Al$_5$N$_2$PAs$_2$ (R3m), R3m ordering, 10% unlike pairs; HSE06; computed band gap: 0.00 eV
K4Na2SbBi (P-6m2), -2.4% uniaxial strain along [1-100]; PBE0; computed band gap: 1.19 eV
CaSrBa$_2$Li$_4$P$_4$ (C2/m), +0.75% axial strain in the [100] direction; PBEsol; computed band gap: 0.73 eV
phosphorus (P4$_2$/mnm); HSE03; computed band gap: 0.00 eV; vs experimental value: P (black phosphorus, Cmce): band gap = 0.3 eV (bulk)
Ag2ZnGa2S5 (Cm), -1.5% biaxial strain in the (001) plane; WC; computed band gap: 0.61 eV
Al$_3$Ga$_2$BAs$_6$ (Cm), (010) biaxial strain, ε = -1.2%; M08-SO; computed band gap: 3.22 eV
Al3B5Sb5As3 (P3m1); LDA; computed band gap: 0.00 eV
Cd7S5SeTe (R3m), at 6 GPa; HSE06; computed band gap: 0.00 eV
Sn$_2$Ta$_2$S$_7$Se (P3m1); HSE12s; computed band gap: 0.00 eV
Sn$_2$HgMgSb$_4$ (I$\bar{4}$); HISS; computed band gap: 0.51 eV
Si$_2$H$_7$NS (Cc), (001) biaxial strain, ε = -0.75%; HSE06 (remark: doubtful: the cells may differ in a second way, such as a distortion that only some of them made, so their differences needn't come from the stated change); computed band gap: 3.99 eV
GaCr (I$\bar{4}$m2); r²SCAN; computed band gap: 0.00 eV
PbGe$_3$ (P3m1), in the unit cell of SnGe$_3$; LAK; computed band gap: 0.00 eV
CsPbBr3 (P4/mbm), -1% uniaxial strain along [100]; TASK; computed band gap: 3.18 eV
B$_8$P$_6$SbAs (Amm2), -1.2% axial strain in the [001] direction; PBEsol; computed band gap: 0.84 eV
CsCl-type AlRe; OFR2; computed band gap: 0.00 eV
RuMnYGe$_2$ (I$\bar{4}$m2); MS-PBEl; computed band gap: 0.00 eV
InAg$_2$BS$_4$ (I$\bar{4}$); HSE06; computed band gap: 2.21 eV
Zn$_4$CuIr$_3$ (Fmmm); SCAN+rVV10; computed band gap: 0.00 eV
C$_7$H$_5$Br$_2$NO$_2$ (P$\bar{1}$); B3LYP; computed band gap: 4.13 eV
Sn$_2$S$_3$Se (C2/m), (001) biaxial strain, ε = +1%; r²SCAN+D3(BJ); computed band gap: 1.06 eV
Ag$_2$ClI (P3m1), +1.5% axial strain in the [11$\bar{2}$0] direction; r²SCAN; computed band gap: 1.36 eV
Ni$_2$SSe$_2$ (R$\bar{3}$m), external pressure of 1.5 GPa; v2-sregTM; computed band gap: 0.00 eV
AlInPSb (P3m1), in the unit cell of InGaPSb; PBE0-1/3; computed band gap: 1.99 eV
Ru2Pt (P-3m1), at 20 GPa; BEEF-vdW; computed band gap: 0.00 eV
InGaO$_3$ (P2/m); DD-RSH-CAM; computed band gap: 3.79 eV; vs experimental value: InGaO3 (β-Ga2O3 type, C2/m): band gap = 3.3 eV (approximate)
Ga$_2$In$_4$PtLa (P4/mmm), (001) biaxial strain, ε = -1.5%; r²SCAN; computed band gap: 0.00 eV
Sc$_2$H$_2$FBr$_3$ (P3m1), shear strain of +6.75% between the [11$\bar{2}$0] and [0001] directions; GW (G₀W₀@r²SCAN); computed band gap: 4.89 eV
GeSi$_4$C$_5$ (P3m1); evGW@r²SCAN; computed band gap: 2.73 eV
Ti$_8$P$_2$Sb$_5$As (Fmm2); mBEEF; computed band gap: 0.00 eV
phi-In$_2$Ag (I4/mcm); HISS; computed band gap: 0.00 eV; vs experimental value: band gap = 0 eV (C16, a metal, no gap)
Au2HgGeS4 (Pmn21); PBEsol; computed band gap: 0.48 eV